Relaxed structures from a DFT study of the gas-phase protolysis MnCp2 + HI → MnCpI + CpH

They can include metastable forms and fragments. Learned potentials proposed many of the starting structures.

A free molecule (5 C, 5 H, 1 I and 1 Mn atoms, sextet), relaxed in ωB97X-D3(BJ):
12
pbc="F F F"
Mn 0.359 1.392 -0.26
C -0.883 -0.155 0.976
H -1.562 0.154 1.771
C -1.223 -0.323 -0.397
H -2.208 -0.164 -0.837
C -0.055 -0.753 -1.09
H 0.011 -0.982 -2.155
C 1.006 -0.851 -0.146
H 2.028 -1.168 -0.36
C 0.495 -0.482 1.131
H 1.056 -0.466 2.067
I 0.978 3.799 -0.701

The products' complex (10 C, 11 H, 1 I and 1 Mn atoms, sextet), relaxed in ωB97X-D3(BJ):
23
pbc="F F F"
Mn 1.219 -0.628 0.499
C 0.351 0.691 2.265
H 0.696 1.71 2.446
C -0.739 0.309 1.43
H -1.382 0.978 0.858
C -0.865 -1.106 1.493
H -1.616 -1.704 0.974
C 0.135 -1.597 2.382
H 0.304 -2.642 2.644
C 0.881 -0.488 2.861
H 1.731 -0.536 3.542
C -0.263 1.702 -1.778
H -0.129 2.418 -2.61
C -1.535 0.916 -1.929
H -2.532 1.362 -1.92
C -1.246 -0.394 -2.071
H -1.962 -1.208 -2.205
C 0.216 -0.569 -2.016
H 0.748 -1.515 -2.16
C 0.805 0.643 -1.825
H 1.881 0.837 -1.817
I 3.54 -1.482 -0.211
H -0.236 2.302 -0.851
